{"compound": "Au1 Ga2 Zn8", "space_group": "C2/m", "method": "DFT-r2SCAN", "resistivity times mean free path along worst axis [×10⁻¹⁶ Ω m²]": 21.5}
{"compound": "Ca2 Pd9 Sr1", "space_group": "R-3m", "method": "DFT-r2SCAN", "resistivity times mean free path along worst axis [×10⁻¹⁶ Ω m²]": 30.9}
{"compound": "C2 Hf1 Zr2", "space_group": "C2/c", "method": "DFT-r2SCAN", "resistivity times mean free path along worst axis [×10⁻¹⁶ Ω m²]": 23.0}
{"compound": "As1 Sc2 Zn1", "space_group": "Amm2", "method": "DFT-r2SCAN", "resistivity times mean free path along worst axis [×10⁻¹⁶ Ω m²]": 28.8}
{"compound": "Ca1 La2 O1 Sn1", "space_group": "P4/mmm", "method": "r2SCAN+rVV10", "resistivity times mean free path along worst axis [×10⁻¹⁶ Ω m²]": 16.8, "spin polarisation of current [%]": -1}
{"compound": "Sr2PdZn3Sn4", "space_group": "P-4m2", "method": "DFT-r2SCAN", "resistivity times mean free path along worst axis [×10⁻¹⁶ Ω m²]": 34.9}
{"compound": "Pd8AsTe2", "space_group": "C2/m", "method": "DFT-r2SCAN", "resistivity times mean free path along worst axis [×10⁻¹⁶ Ω m²]": 38.4}
{"compound": "Mg6 Pd5 Sb1", "space_group": "Immm", "method": "DFT-r2SCAN", "resistivity times mean free path along worst axis [×10⁻¹⁶ Ω m²]": 16.4}